[WC] ordered MgSb1.25As0.75 in P1: computed band-gap energy = 0.8 eV
[ωB97X] ZnHg3S4 in P-43m: computed band-gap energy = 5.2 eV